{"formula": "gas-phase reaction Nb(NtBu)(NEt2)3 → Nb(NtBu)(NEt2)2 + NEt2", "xc": "r2SCAN-D4//PBE0-D3(BJ)", "remark": "not checked against measurements", "BDE at 298 K [kJ mol⁻¹]": 322.4}
{"formula": "the gas-phase reaction TaCl(NMe2)4 → TaCl(NMe2)3 + NMe2", "xc": "PBE0-D3(BJ)", "remark": "not checked against measurements", "BDE at 298 K [kJ mol⁻¹]": 279.0, "reaction entropy at 298 K and 1 bar [J/(mol K)]": 202}
{"formula": "the gas-phase reaction BiMe2Cl → BiMe2 + Cl", "xc": "ωB97M(2)//PBE0-D3(BJ)", "remark": "not checked against measurements", "BDE at 298 K [kJ mol⁻¹]": 327.0}
{"formula": "gas-phase reaction GeH3(vinyl) → GeH3 + vinyl", "xc": "CCSD(T)//PBE0-D3(BJ)", "remark": "not checked against measurements", "BDE at 298 K [kJ mol⁻¹]": 358.7}